An O atom (bonded to 4 In; 2.74 Å from the defect) at an O vacancy (charge 0; the missing O was bonded to 3 In and 1 Zn; nearest metals In at 1.6 Å, In at 2.1 Å, In at 2.4 Å, Zn at 2.7 Å and In at 3.7 Å) in indium zinc oxide (amorphous, 2 In per 1 Zn) was studied in LAK on r2SCAN geometries (remark: such values missed their lab check; a learned potential made the glass; it may ionize in a larger cell), where its quadrupole coupling C_Q of ¹⁷O equals 1.46 MHz.
Within r2SCAN, N on O's site next to Sn on In's site in InGaZnO4 (space group P2/m) (with its cations ordered, on the In site with 6 O neighbours at a mean 2.19 Å and the O site with 1 Ga + 3 In neighbours at a mean 2.15 Å, net spin 1 μB at charge +3 and 2 μB at charge +2, in a metastable form at charge +2) (remark: it has rearranged away from the named sites; one charge is never the lowest (negative U); the pair isn't bound at some charges; one vibration describes it poorly; from an extrapolated curve; such barriers missed their lab check, and real ones can be far lower) is found to have a classical capture barrier from the configuration-coordinate curves (electron capture at charge +3) of 0.27 eV, a Marcus capture barrier (electron capture at charge +3) of 0.22 eV and a Marcus capture barrier (hole capture at charge +2) of 0.07 eV.
Within r2SCAN ΔSCF on r2SCAN+rVV10 geometries, a surface Ni atom (bonded to H and 5 Si, and to Si of the adsorbate; 0.2 Å above the adsorbate-free surface's top heavy atom) beside intact adsorbed SiH3(NEt2) on bare NiSi (010) substrate (Pnma axes, b < a, c) (adsorbate coverage of 0.89 per nm²) (remark: its lab check passed, but had no case like this; the thin slab distorts; the surface is metastable, as it has a lower form) is found to have a core-level Ni 2p3/2 binding-energy shift (relative to the substrate's own line) of -0.45 eV, an initial-state part of the Ni 2p3/2 shift (relative to the substrate's own line) of -0.26 eV and a final-state (screening) part of the Ni 2p3/2 shift (relative to the substrate's own line) of -0.19 eV.
A C atom (bonded to 3 Si at 1.83 to 1.84 Å; 2.1 Å from the defect's centre; 3.2 Å into the 4H-SiC from the interface at the C face (000-1) of 4H-SiC) at a Si vacancy (charge -2; spin moment 2 μB; 3.8 Å into the 4H-SiC from the interface at the C face (000-1) of 4H-SiC) in a stack of 4H-SiC with SiO2 films on its polar faces was studied in HSE06 (remark: one small model of the interface), where its intrinsic-atomic-orbital (IAO) charge of C (ground state) equals -0.86 e.
An O atom (bonded to H and C, and to Ta of the surface) of intact adsorbed acetylacetone (enol) on bare Ta(110) surface (adsorbate coverage of 0.81 per nm²) was studied in r2SCAN ΔSCF on r2SCAN+rVV10 geometries (remark: not checked against measurements), where its core-level O 1s binding-energy shift (relative to O bonded to H and C in gaseous Hacac, after adding the adsorbate-free surface's work function) equals -0.17 eV, its initial-state part of the O 1s shift (relative to O bonded to H and C in gaseous Hacac, after adding the adsorbate-free surface's work function) equals 2.34 eV and its final-state (screening) part of the O 1s shift (relative to O bonded to H and C in gaseous Hacac, after adding the adsorbate-free surface's work function) equals -2.51 eV.
wurtzite-structure ZnO with 4.17% cation-site occupancy by aluminum and 2.08% charge-compensating metal-site vacancies (fully relaxed, single Zn45Al2O48 SQS, single domain) was studied in LDA (remark: the same calculation in r2SCAN+rVV10 missed its lab check), where its piezoelectric constant d33 equals 12.1 pm/V, its piezoelectric constant d31 equals -5.9 pm/V, its piezoelectric constant d15 equals -13.9 pm/V and its piezoelectric constant d33,f of a clamped film (along c) equals 6.06 pm/V.
Within HSE06 ΔSCF on r2SCAN+rVV10 geometries, an In atom (in C4H10In; bonded to 2 C, and to 2 O of the surface) of the adsorbed product of the step O-H* + InEt3 → O-InEt2* + C2H6 on hydroxylated wurtzite ZnO(0001), with 5.6 bridging OH per nm² (coverage 0.92 per nm²) (remark: not checked against measurements; the slab has an unscreened polarization field; the product may have lower forms) is found to have a core-level In 3d5/2 binding-energy shift (relative to In bonded to 3 C in gaseous InEt3) of -2.83 eV.
Within r2SCAN+rVV10, Ta on Ga's site in GaAlSb2 (space group P-4m2) (an ordered alloy) is found to have a distance from the Ta atom to its nearest neighbour, Sb (charge +1) of 2.71 Å, a displacement of the Ta atom from the lattice site (charge +1) of 0.04 Å, a distance from the Ta atom to its nearest neighbour, Sb (charge 0) of 2.73 Å and a displacement of the Ta atom from the lattice site (charge 0) of 0.03 Å.